Simulation summary

In-Zn-O in the amorphous phase (In:Zn at. ratio 1:5), Zn atom (bonded to 3 O; to 5 O without the defect; 3.19 Å from the defect) at an O vacancy holding one H (charge +1; as H on metal; the missing O was bonded to 1 In and 3 Zn; nearest metals In at 2.0 Å, Zn at 2.1 Å, Zn at 2.3 Å, Zn at 3.1 Å and Zn at 3.2 Å) | LAK on r2SCAN geometries (remark: such values missed their lab check; a learned potential made the glass) | ⁶⁷Zn quadrupolar coupling constant C_Q: 54.2 MHz
Ga-Zn-O in the amorphous phase (Ga:Zn at. ratio 1:2), Zn atom (with a share of the trapped electrons; neighbours O at 1.96, 2.00 and 2.17 Å; nearest metal Ga at 2.47 Å; 1.97 Å from the defect) at an O vacancy (charge 0; the missing O was bonded to 1 Ga and 3 Zn; nearest metals Ga at 1.4 Å, Zn at 2.0 Å, Zn at 2.4 Å, Zn at 2.5 Å and Ga at 3.4 Å) | LAK on r2SCAN geometries (remark: such values missed their lab check; a learned potential made the glass; includes a lasting rearrangement of the glass) | ⁶⁷Zn quadrupolar coupling constant C_Q: 21.6 MHz | quadrupolar asymmetry: 0.57